DFT results

| crystal | space group | method | result | lab value |
|---|---|---|---|---|
| beta-cristobalite silica | I-42d, no. 122 | r²SCAN | density ρ 2.22 g/cc; energy above the lowest-energy combination of other phases 5 meV/atom | SiO2 (amorphous, fused quartz): density = 2200 kg/m³ (298 K) |
| ScGaAl3 | Cmmm | r²SCAN | density ρ 3.86 g/cc; energy of cohesion 3.89 eV atom⁻¹; total density of states (TDOS) at E_F 0.286 per eV per atom | - |